| crystal | symmetry | system | theory | remark | result |
|---|---|---|---|---|---|
| A15 V3Au | Pm-3n | - | r2SCAN+SOC | - | density of states within about 0.2 eV of the Fermi level 1.610 states/eV per atom |
| WCo2Ni | I4/mmm | - | SevenNet-0 (machine-learned potential) | - | lowest optical phonon at the zone centre (negative if imaginary) 136.5 cm⁻¹ |
| VNi2Ag | P4/mmm | at the lattice parameters of VPd2Ag | DFT (r2SCAN) | without LO-TO splitting | highest zone-center phonon frequency 233 cm-1 |
| Al2PSb | Cm | - | HISS | - | calculated band gap 1.6 eV |
| LiZn2GaSe4 | I-42m | - | DD-PBE0 | - | calculated band gap 2.7 eV |
| ZrTaNb2 | Fm-3m | - | DFT-LDA | - | calculated band gap 0.0 eV |
| IrNiSb | P4/nmm | - | DFT (PBEsol) | without LO-TO splitting | highest zone-center phonon frequency 256 cm-1 |
| Sc3ZrN4 | Cmmm | - | WC | - | density of states within about 0.2 eV of the Fermi level 0.150 states/eV per atom |